compound & space group & system & method & result \\
\hline
Nb2VCr21 & C2/m & - & MACE-MPA-0 (machine-learned potential) & bulk modulus 228 GPa \\
RuIr3 & C2/m & gold incorporated on the iridium sublattice (Au_Ir) (site 3 of 3), 1 in every 24 substituted & r²SCAN & density of states within about 0.4 eV of the Fermi level 0.885 states/eV per atom \\
Ca2BiAsO6 & Cmc2_1 & titanium incorporated on the bismuth sublattice (Ti_Bi), 1 in every 4 substituted & PBEsol & substitution energy -2.87 eV \\
InGaAlP3 & Pm & neutral indium-on-phosphorus antisite defect (In_P) (next to 1 Al, 1 Ga and 2 In), 24-site supercell & r²SCAN & mean outward shift of the defect site's first shell of neighbours 0.178 Å; largest shift of a host atom 0.327 Å \\
Hf8C4N & R-3m & - & vdW-DF3-opt1 & density of states within about 0.4 eV of the Fermi level 0.362 states/eV per atom \\
high-temperature tetragonal niobium oxyphosphate & - & tin incorporated on the niobium sublattice (Sn_Nb), 1 in every 4 substituted & r²SCAN & lattice constant a 6.456 Å; lattice constant c 4.065 Å; mean distance from the doped site to its 5 nearest neighbours 2.030 Å; change in volume per atom 0.226 % \\
Ir3Co2(10-11) & R-3m & 6.9 Å thick film & r²SCAN & surface energy 2.72 J/m2 \\
Zn2WMoN4 & P-6m2 & - & PET-OMat-S (machine-learned potential) & bulk modulus 268 GPa \\